Simulation summary

Task: estimate the HSE result for a (101) film of TaAu (about 12 Å thick ({111} on the underlying cubic axes), with Zr for the outermost Ta).
Answer: work function 4.15 eV